Simulation summary

1. ordered GaSe<sub>0.5</sub>S<sub>0.5</sub> (P-3m1, #164): r2SCAN+D4 total magnetic moment per atom 0.00 μB per atom
2. SbSiTe3 (R-3, No. 148): HSE06+D3 total magnetic moment per atom 0.00 μB per atom
3. LiNd<sub>2</sub>Si<sub>2</sub> (P4/mbm, #127): r2SCAN (remark: 4f moments left out) total magnetic moment per atom 0.17 μB per atom
4. YGe<sub>2</sub> (Cmmm, #65): r2SCAN total magnetic moment per atom 0.00 μB per atom
5. ScHf<sub>4</sub>N<sub>6</sub> (C2/m, #12): r2SCAN total magnetic moment per atom 0.00 μB per atom
6. ordered Mg<sub>0.2</sub>Cd<sub>0.8</sub>O (P3m1, #156): r2SCAN+rVV10 total magnetic moment per atom 0.00 μB per atom
7. Ti<sub>5</sub>Zn<sub>2</sub>Al (I4/mmm, #139): r2SCAN (remark: the magnetic order is undecided) total magnetic moment per atom 0.29 μB per atom
8. Ba8TaNb15O48 (Cm): r2SCANh total magnetic moment per atom 0.00 μB per atom
9. Ca<sub>8</sub>Sn<sub>15</sub>GeO<sub>40</sub> (Cm, #8): HSE06 total magnetic moment per atom 0.00 μB per atom
10. HgSn<sub>7</sub>(SCN)<sub>8</sub>F<sub>8</sub> (Cm, #8): HSE06+D3 total magnetic moment per atom 0.00 μB per atom
11. La<sub>2</sub>In (P-6m2, #187): r2SCAN total magnetic moment per atom 0.00 μB per atom
12. Sr<sub>2</sub>CuAl<sub>7</sub> (P4mm, #99): r2SCAN+rVV10 total magnetic moment per atom 0.00 μB per atom